According to r²SCAN, Ba₂LaTaO₆ (space group P2₁/c, monoclinic) has an energy of formation of -3.4 eV per atom.
At the r²SCAN level, Ti₄Co₂N (space group Fd3̄m, cubic) shows an energy of formation of -0.8 eV per atom.
At the r²SCAN level, RbRh₂Ge₂ (space group I4/mmm, tetragonal) shows an energy of formation of -0.5 eV per atom.
According to GGA-PBEsol, rocksalt ZrC has an energy of formation of -0.9 eV per atom. Measurements on it find a formation enthalpy of -197 kJ/mol (cubic).
At the GGA-PBE level, K₆AsI₃ (space group P2₁/c, monoclinic) shows an energy of formation of -1.0 eV per atom.
At the r2SCAN+rVV10 level, BeHF (space group P4̄, tetragonal) shows an energy of formation of -1.8 eV per atom.
At the r2SCANh level, CaSiN₂ (space group Ima2, orthorhombic) shows an energy of formation of -1.3 eV per atom.
According to r2SCAN+rVV10, CsInBr₄ (space group I4̄, tetragonal) has an energy of formation of -1.4 eV per atom.
At the r²SCAN level, Fe₂Ru₆AlSi₃ (space group P4/mmm, tetragonal) shows an energy of formation of -0.5 eV per atom.
At the r2SCAN+rVV10 level, CrSO₄ (space group C2/c, monoclinic) shows an energy of formation of -1.7 eV per atom.
According to r²SCAN, AcNiF₇ (space group P2₁, monoclinic) has an energy of formation of -3.0 eV per atom.
At the GGA-PBE level, α-Ta₅Si₃ shows an energy of formation of -0.6 eV per atom. Measurements on Ta5Si3 (I4/mcm) find a formation enthalpy of -76 kcal/mol (298 K).
According to r2SCAN+rVV10, 3R-CuRhO₂ has an energy of formation of -0.8 eV per atom.
According to r²SCAN, Li₂FeS₂ (space group P3m1, trigonal) has an energy of formation of -1.1 eV per atom.
At the r2SCAN+rVV10 level, PdSeS (space group Pc, monoclinic) shows an energy of formation of -0.3 eV per atom.
According to r2SCAN+rVV10, TlAuSe (space group Cmcm, orthorhombic) has an energy of formation of -0.2 eV per atom.
At the r²SCAN level, EuZr(BO₃)₂ (space group P2₁/m, monoclinic) shows an energy of formation of -3.1 eV per atom.
According to r2SCAN+rVV10, CsLaHgS3 (space group Cmcm) has an energy of formation of -1.6 eV per atom.
At the r²SCAN level, SrIr2Ge2 (space group I4/mmm) shows an energy of formation of -0.7 eV per atom.
According to r²SCAN, Na₄Bi₂O₅ (space group P3̄m1, trigonal) has an energy of formation of -1.4 eV per atom.
According to r2SCAN+U, Mn₂TeO₆ (space group P2₁2₁2, orthorhombic) has an energy of formation of -1.6 eV per atom.
At the r2SCAN+U level, NaV2O4 (space group Ama2) shows an energy of formation of -2.4 eV per atom.
At the r²SCAN level, Lu₂InN₃ (space group P3̄m1, trigonal) shows an energy of formation of -1.3 eV per atom.
At the r2SCAN+rVV10 level, Pt₃BrCl₅ (space group P1, triclinic) shows an energy of formation of -0.5 eV per atom.